crystal; space group; functional; calculated smallest direct gap [eV]
hexagonal AlGaIn2S6; P-6m2; PBEsol+D3(BJ)-ATM; 0.513
Al2SeS; P-6m2; HSE06@PBE; 3.159